1T-PdSe2 (sheared by +2.25% between the [0001] and [1-100] axes) was studied in PBEsol+DMFT, where its max. long-lived d moment (PM state) equals 0.039 μB, its instantaneous d-shell moment (maximum over sites) equals 0.960 μB and its quasiparticle mass enhancement 1/Z equals 1.037. MgHg2Be2ZnS6 in Cm was studied in SevenNet-0 (machine-learned potential), where its G_VRH equals 25.13 GPa, its Hill-averaged Young's modulus equals 66.36 GPa, its frequency of the highest optical mode at Γ in the computed cell equals 538.5 1/cm, its ΔE_mix vs. Cm MgHg2Zn3S6 and Cm MgHg2Be3S6 equals 2.193 meV atom⁻¹, its νH equals 0.320 and its longitudinal sound speed in the polycrystalline material equals 4.484 km/s. Sc2Hf2BiSb in I4mm was studied in PET-OMat-S (machine-learned potential), where its atomic volume equals 23.5 Å³/atom. Within GGA-PBEsol, Na2TlTaSe4 in I-42m is found to have a static dielectric constant ε0 of 18.4. Within PET-OMAD-S (machine-learned potential), L12 Pt3In (-0.8% equibiaxial strain in (111)) (remark: without LO-TO splitting) is found to have a highest optical phonon frequency at Γ of 190 1/cm. SrAlInSnO6 in R3 (-1% equibiaxial strain in (11-20)) was studied in HSE06, where its theoretical minimum direct energy gap equals 4.625 eV. Ta3Te in Pm-3n was studied in r²SCAN, where its theoretical VBM–CBM gap equals 0.00 eV. CdZn4S3Se2 in R3m was studied in r²SCAN, where its ΔEf equals -0.87 eV/atom. CdHgSeTe in R3m was studied in LDA, where its ΔEf equals -0.31 eV/atom. Au3AsS4 in Pmn21 was studied in HSE06 (remark: doubtful: it relaxed to a cell whose proportions differ from the given one's by over 8%), where its ΔEf equals 0.03 eV/atom. K2MgSiS4 in I-42m was studied in HSE06, where its theoretical minimum direct energy gap equals 4.896 eV and its hole eff. mass (directional harmonic avg.) equals 1.340 m₀. Within GGA-PBEsol, Hf5TiSn2 in I4/mmm is found to have a ΔEf of -0.29 eV/atom. Within SG4, Rb3TlSi2Se6 in P1 (remark: doubtful: it includes the strain energy of another functional's geometry) is found to have a ΔE_mix vs. P-1 Tl2SiSe3 and P-1 Rb2SiSe3 of -4.739 meV atom⁻¹. Ba2Mg2P2O in I4/mmm was studied in HSE06, where its atomic volume equals 22.4 Å³/atom. Within PET-MAD-S 1.6 (machine-learned potential), Sr4CdHgAs4 in Cm is found to have a bulk modulus B of 40 GPa. Within GGA-PBEsol, CaMg2NSb in P4/mmm is found to have a ΔEf of -0.84 eV/atom.